Task: estimate the LAK on r2SCAN geometries result for the P6₃mc phase of InN with 2.78% of its indium atoms replaced by germanium (8.9×10²⁰ cm⁻³) (periodically repeated neutral dopants, lattice constants fixed at the undoped r2SCAN values, no SOC) (remark: the same calculation in HSE06 missed its lab check).
Answer: rise of the absorption edge (undoped host with as many electrons in rigid bands) 1.673 eV, optical effective mass (undoped host with as many electrons in rigid bands) 0.413 m_e and unscreened plasma energy (undoped host with as many electrons in rigid bands) 1.72 eV